Simulation summary

Crystal & Symmetry & Case & Functional & Remark & Result \\
\hline
GaAg3 & Pm-3m & - & rVV10 & doubtful & mean Fermi velocity 10.69 10⁵ m/s \\
MoSi$_{2}$ & P4/mmm & - & r2SCAN+SOC & doubtful & mean Fermi velocity 6.530 10⁵ m/s \\
Ir$_{3}$Li & P4/mmm & on the lattice of Ir3Zn & v2-sregTM & - & mean Fermi velocity 4.584 10⁵ m/s \\
L12 TiPd$_{3}$ & - & -1.5% biaxial strain in the (111) plane & DFT-PBEsol & - & mean Fermi velocity 2.173 10⁵ m/s; energy relative to the unstrained cell 9.057 meV/atom; mean in-plane stress, positive in tension -6.950 GPa \\
ZrCdGa$_{2}$ & P4/mmm & - & DFT-PBEsol & doubtful & mean Fermi velocity 7.644 10⁵ m/s \\
ZrIr$_{2}$Ga & P4/mmm & - & vdW-DF3-opt1 & doubtful & mean Fermi velocity 5.749 10⁵ m/s \\
Hf$_{2}$CuIr & Fm$\bar{3}$m & - & r2SCAN-L & doubtful & mean Fermi velocity 3.888 10⁵ m/s \\
Pd$_{2}$PtSn & P4/mmm & -4.5% biaxial strain in the (001) plane, other dimensions held & DFT-PBEsol & - & mean Fermi velocity 2.783 10⁵ m/s; energy relative to the unstrained cell 103.0 meV/atom; mean in-plane stress, positive in tension -26.29 GPa \\
NaLaYAg & P4mm & - & DFT (LDA) & doubtful & mean Fermi velocity 2.716 10⁵ m/s \\
TiPtNiZn & I$\bar{4}$m2 & -1.5% uniaxial strain along [100] & MGGAC & - & mean Fermi velocity 1.679 10⁵ m/s \\
PdIn & P6$_{3}$/mmc & - & DFT-PBEsol & doubtful & mean Fermi velocity 8.664 10⁵ m/s \\
LaEr$_{2}$Ga & P4/mmm & - & DFT-PBEsol & - & mean Fermi velocity 0.832 10⁵ m/s; spin polarisation near the Fermi level -74.63 %; largest spin moment on one atom 2.488 μB \\
InAlSn$_{2}$ & P4/mmm & - & r2SCAN-L & doubtful & mean Fermi velocity 10.25 10⁵ m/s \\
VAgAl2 & P4/mmm & - & hybrid DFT (HSE06) & doubtful & mean Fermi velocity 4.685 10⁵ m/s \\
Ni$_{2}$AgZn & Fm$\bar{3}$m & at 16 GPa & DFT (LDA) & doubtful & mean Fermi velocity 5.836 10⁵ m/s \\
Si3Sn & Pm-3m & - & hybrid DFT (HSE06) & - & mean Fermi velocity 9.754 10⁵ m/s \\
YAu$_{2}$In & Fm$\bar{3}$m & on the lattice of ZrAu2In & HISS & doubtful & mean Fermi velocity 10.37 10⁵ m/s \\
Al$_{2}$ScZn & F$\bar{4}$3m & - & DFT (LDA) & doubtful & mean Fermi velocity 6.081 10⁵ m/s \\
LaNi$_{2}$Ge & R$\bar{3}$m & - & rSCAN & - & mean Fermi velocity 4.354 10⁵ m/s \\
hcp Rh & P63/mmc & - & DFT (r2SCAN) & doubtful & mean Fermi velocity 3.894 10⁵ m/s \\
hcp Ba & P63/mmc & started as Cmcm & DFT (LDA) & doubtful & mean Fermi velocity 2.804 10⁵ m/s \\
L12 PtCu$_{3}$ & - & +1.2% biaxial strain in the (001) plane & DFT-PBEsol & doubtful & mean Fermi velocity 5.681 10⁵ m/s \\
MgTi$_{2}$Zr & P4mm & - & sX-LDA & doubtful & mean Fermi velocity 2.805 10⁵ m/s \\
In$_{3}$Ge & I4/mmm & on the lattice of In3Sn & DFT-PBEsol & - & mean Fermi velocity 10.23 10⁵ m/s; Drude plasma energy (mean over directions) 8.859 eV; Drude plasma energy (in the basal plane) 8.592 eV; Drude plasma energy (along c) 9.370 eV; resistivity times mean free path, ρλ (mean over directions) 7.851 10⁻¹⁶ Ω m²; resistivity times mean free path, ρλ (in the basal plane) 8.178 10⁻¹⁶ Ω m² \\